Compound  Case  Functional  Remark  Result
C in an interstitial site at the commensurate B20 CoSi(001)/TiN(111) interface with Ti termination on the TiN side  energetically preferred interstitial site, solute coverage of one atom per 1.15 nm², surface unit cells matched 6:15, relative rotation 0°, 1.5% and -2.4% strain on TiN  r2SCAN  not checked against measurements; an idealized interface, with no sites tried inside the TiN; the host has moments that may be an artifact; the interface was relaxed in a higher electronic state  energy of the segregated solute minus that of the solute at an interstitial site in bulk CoSi -4.05 eV
interstitial N at the coincidence interface of B20 CoSi(001) with bcc Ta(110)  one solute atom per 1.15 nm², matched at 6:15 surface cells, rotated by 1°, Ta strained by 2.7% and -3.2%  PBEsol  not checked against measurements; an idealized interface, with no sites tried inside the Ta; the interface was relaxed in a higher electronic state  energy of the solute at its most stable segregation site minus that at an interstitial site in bulk CoSi -5.21 eV